tetragonal ordered Ir$_{2}$Ge$_{0.5}$Si$_{0.5}$ in P4/mmm, with the lattice vectors of Ni$_{4}$GeSi by HSE06 hybrid DFT → mean density of states in a window of roughly ±0.2 eV centred on E$_{F}$ 0.435 states/eV per atom